Calculated properties

Within r2SCAN, a Ti-on-Hf substitution in tetragonal Al₂CuHf in P4/mmm, No. 123 (1 in every 8 substituted) is found to have an energy of substitution of 0.00 eV.